Calculated properties

Crystal; Case; Theory; Remark; Energy required to desorb the volatile reaction product [eV]
(101) face of low cristobalite (SiO₂) bearing 4.9 Cl atoms per nm²; etch step (*O)3SiCl + HF(g) + HF(g) → (*O)2SiClF + *OH + HF(g) (HF breaking the Si-O back bond, with a second HF as the proton's relay), in-plane cell area of 1.63 nm²; HSE06-D3(BJ)//r²SCAN+rVV10 with a ωB97M-V cluster correction; "not checked against measurements; a better way to the gas may need less"; 0.17